crystal & space group & theory & density of states within about 0.4 eV of the Fermi energy [states/eV per atom] \\
\hline
tetragonal Zn$_{3}$Cu$_{4}$ & I4/mmm & WC & 0.259 \\